Compound & Case & Functional & Remark & Result \\
\hline
OH-terminated m-HfO$_2$($\bar{1}$11) (terminal OH: 2.3 nm⁻², bridging OH: 2.3 nm⁻²) & C atom (bonded to H, N and 2 C; one of 2 alike) of intact adsorbed SiH3(NiPr2), coverage 0.76 per nm² & r2SCAN ΔSCF on r2SCAN+rVV10 geometries & its lab check passed, but had no case like this & binding energy E$_b$ of the carbon 1s level with respect to the vacuum level of the surface without adsorbates (calibrated to one measured line) 290.54 eV \\
(101) face of alpha-cristobalite SiO$_2$ carrying 4.9 hydroxyls per square nanometre as single silanols & C atom (bonded to 3 H and C; one of 5 alike) of intact adsorbed Ta(OEt)5, coverage 0.61 per nm² & HSE06 ΔSCF on r2SCAN+rVV10 geometries & its lab check passed, but had no case like this & binding energy E$_b$ of the carbon 1s level with respect to the vacuum level of the surface without adsorbates (calibrated to one measured line) 290.02 eV \\
bare Ru(0001) surface & C atom (bonded to 3 H and N; C-N 1.44 Å; one of 4 alike) of intact adsorbed Sn(NMe2)4, coverage 0.99 per nm² & r2SCAN ΔSCF on r2SCAN+rVV10 geometries & its lab check passed, but had no case like this; partly dissociated, with a bond stretched by over 18%; at best metastable, as a reacted form is lower & C 1s binding energy (referenced to the Fermi level, calibrated to one measured line) 284.76 eV \\
bare Mo(110) surface & C atom (bonded to 2 H and 2 C; C-C 1.51 to 1.52 Å) of intact adsorbed BuNH2, coverage 0.89 per nm² & r2SCAN ΔSCF on r2SCAN+rVV10 geometries & its lab check passed, but had no case like this & C 1s binding energy (referenced to the Fermi level, calibrated to one measured line) 285.04 eV \\
bare Si(100), with buckled dimers (p(2×2)) & C atom (in C4H10Al; bonded to 2 H, C and Al; one of 2 alike) of reacted AlEt3 (split into C4H10Al (on Si) and C2H5 (on Si)), coverage 0.85 per nm² & PBEsol ΔSCF on r2SCAN+rVV10 geometries & its lab check passed, but had no case like this; other products may be lower & binding energy E$_b$ of the carbon 1s level with respect to the vacuum level of the surface without adsorbates (calibrated to one measured line) 288.24 eV \\
Ge(100)-p(2×2) (clean, buckled dimers) & C atom (in C3H8N; bonded to 3 H and N) of the adsorbed product of the step Hf(NEtMe)4 → Hf(NEtMe)3* + NEtMe*, coverage 0.78 per nm² & r2SCAN ΔSCF on r2SCAN+rVV10 geometries & its lab check passed, but had no case like this; the product may have lower forms & binding energy E$_b$ of the carbon 1s level with respect to the vacuum level of the surface without adsorbates (calibrated to one measured line) 290.16 eV \\
bare W(110) surface & C atom (bonded to 3 H and C, and to W of the surface; one of 2 alike) of intact adsorbed acetylacetone (enol), coverage 0.88 per nm² & r2SCAN ΔSCF on r2SCAN+rVV10 geometries & its lab check passed, but had no case like this & C 1s binding energy (referenced to the Fermi level, calibrated to one measured line) 284.97 eV \\
hydroxylated α-Al$_2$O$_3$(0001) slab carrying 15.3 bridging OH groups per square nanometer of surface & C atom (in C13H17HfO; bonded to H, 2 C and Hf; C-C 1.45 to 1.46 Å, C-Hf 2.49 Å) of the adsorbed product of the step O-H* + Hf(MeCp)2Me(OMe) → O-Hf(MeCp)2(OMe)* + CH4, coverage 0.73 per nm² & r2SCAN ΔSCF on r2SCAN+rVV10 geometries & its lab check passed, but had no case like this; the product may have lower forms & binding energy E$_b$ of the carbon 1s level with respect to the vacuum level of the surface without adsorbates (calibrated to one measured line) 286.95 eV \\